First-principles data

When MnPd5Ni6 (Pmm2) is calculated with r2SCAN meta-GGA, the DOS within ~0.4 eV of EF is 1.050 states/eV per atom, the spin polarisation near the Fermi level is -63.69 % and the largest on-site spin moment is 3.688 μ_B.
We ran DFT (PBEsol) on In2Rh (I4/mcm) and found that its DOS within ~0.4 eV of EF is 0.491 states/eV per atom.
We ran DFT (PBEsol) on Mn2Ir5Rh5 (Pmmm) (+4.5% shear deformation between [010] and [100]) and found that its DOS within ~0.4 eV of EF is 1.042 states/eV per atom, its spin polarisation near the Fermi level is 21.91 %, its largest on-site spin moment is 2.552 μ_B, its E_strained − E_unstrained is 20.17 meV/atom and its shear stress component is 10.51 GPa.
We ran r2SCAN meta-GGA on CoAl6 (R-3m) (spins alternating (0001) planes) and found that its DOS within ~0.4 eV of EF is 0.420 states/eV per atom and its largest on-site spin moment is 0.955 μ_B.
When TaW3Se8 (P-6m2) (-1.6% isotropic strain within the (0001) plane) is calculated with r²SCAN+rVV10, the DOS within ~0.4 eV of EF is 0.216 states/eV per atom.
When Ta5Ga6 (Cmmm) is calculated with N12, the DOS within ~0.4 eV of EF is 0.457 states/eV per atom.
We ran DFT (PBEsol) on Pb3TaHf2O9 (P-3m1) and found that its DOS within ~0.4 eV of EF is 0.304 states/eV per atom.
When PbCuAsS4 (I-4) (I-4 ordered phase, 33% dissimilar pairs) is calculated with BEEF-vdW, the DOS within ~0.4 eV of EF is 0.492 states/eV per atom.
We ran DFT (PBEsol) on Co2Au10InSn3 (Cm) (spin-paired calculation) and found that its DOS within ~0.4 eV of EF is 0.593 states/eV per atom and its total energy with respect to the ferromagnetically initialised solution is 34.49 meV per Co atom.
We ran rev-vdW-DF2 on TaNb2WTe8 (Imm2) and found that its DOS within ~0.4 eV of EF is 0.648 states/eV per atom.
When Pd4CuAgSn2 (P4/nmm) (under 4 GPa) is calculated with WC, the DOS within ~0.4 eV of EF is 0.391 states/eV per atom.
We ran optPBE-vdW on Cu2PtNiAl4 (Fmm2) and found that its DOS within ~0.4 eV of EF is 0.241 states/eV per atom.